Simulation summary

* amorphous mixed oxide of indium, gallium and zinc in the atomic proportions 1:4:1, Ga atom (bonded to 4 O; 3.93 Å from the defect) at interstitial H (charge +1; as a hydroxyl; nearest metals Ga at 2.4 Å, Ga at 2.4 Å, Zn at 2.4 Å, Ga at 2.8 Å and Zn at 3.1 Å): LAK on r²SCAN geometries (remark: such values missed their lab check; a learned potential made the glass) quadrupole interaction constant C_Q of the ⁷¹Ga nucleus 15.9 MHz